Crystal & Space group & Case & experiment & Theory & VBM depth below vacuum [eV] \\
\hline
Bi3Sc3Mo2Se10S3(0001) surface & P312 & - & - & r²SCAN+rVV10 & 6.75 \\
alpha-MoO3 & Pnma & (010) surface & MoO3 (Pnma): ionisation energy = 9.5 eV & r²SCAN & 8.89 \\
CaCu2TiO4(001) surface & P2/c & - & - & r²SCAN & 4.36 \\
hexagonal YGaO3(11-20) surface & P63cm & - & - & r²SCAN & 6.08 \\
strontium gallium sulfide(211) surface & Fddd & - & - & r²SCAN & 5.64 \\
Hf(SeO3)2 & Pa-3 & (111) surface & - & r²SCAN+rVV10 & 7.40 \\
lanthanum tungsten nitride(010) surface & Pca21 & - & - & r²SCAN & 5.25 \\
tantalum(V) oxide(111) surface & Pm-3m & - & - & r²SCAN & 8.11 \\
ScAl3C3(011) surface & Pnma & - & - & r²SCAN+rVV10 & 4.13 \\
gamma-tellurium(IV) oxide(110) surface & P212121 & - & - & r²SCAN & 6.34 \\
Au3NbTe4(100) surface & P-43m & - & - & r²SCAN+rVV10 & 4.55 \\
KLuO2(10-14) surface & R-3m & - & - & r²SCAN & 3.83 \\
barium digermanate(001) surface & Cmce & - & - & r²SCAN & 5.02 \\
LaCu2O4 & C2/c & (111) surface & - & r²SCAN+U+rVV10 & 5.09 \\
LiPaO3(0001) surface & R-3m & - & - & r²SCAN+rVV10 & 5.64 \\
germanium monoarsenide(001) surface & C2/m & - & - & r²SCAN & 5.26 \\